When the aqueous equilibrium [Ni(C3H3O4)(H2O)4]⁺ ⇌ [Ni(C3H2O4)(H2O)4] + H⁺ (ligand, in any protonation state: malonate) is calculated with ωB97M-V/SMD//B3LYP-D4 with 12 explicit outer waters (remark: this method missed its lab check; the method's mean absolute error on like measurements is 1.6 log units), the −log₁₀ Ka (T = 25 °C) is 3.3 and the ΔG°_rxn(25 °C) is 18.6 kJ/mol.
We ran r2SCAN on r2SCAN+rVV10 geometries on the reaction Si-CH3 + HCl → Si-Cl + CH4 of one molecule with one Si-CH3 bond in carbon-doped oxide (SiCOH) with one CH3 for every three Si (amorphous Si₃₀C₁₀O₅₅H₃₀ model) (single site chosen for a low-energy product: bond length 1.84 Å, Si under attack with 3 O and 1 C neighbors, departing C with 3 H and 1 Si neighbors and angles to the bond of 111°, 111° and 111°) (remark: not checked against measurements; the glass is a bond-switching model) and found that its reactant complex energy with respect to the isolated molecule and the empty glass is -0.23 eV.
We ran PBEsol on HSE06 geometries on the P–B complex (P_{Si}–B_{Si}) in low quartz (silica) (+1 charge state, S = 1/2, symmetry close to C1) and found that its net spin magnetization summed over all B sites is -0.01 electrons, its net spin magnetization summed over all O sites is 1.01 electrons, its net spin magnetization summed over all P sites is 0.00 electrons and its net spin magnetization summed over all Si sites is 0.00 electrons.
We ran r2SCAN+rVV10 on zinc blende Al0.83Sc0.17N with Ga on 8.33% of the cation sites (stress-free, one quasi-random Al36Sc8Ga4N48 cell) (remark: the same calculation in HSE06 missed its lab check) and found that its computed energy gap (counting any defect levels) is 3.6 eV.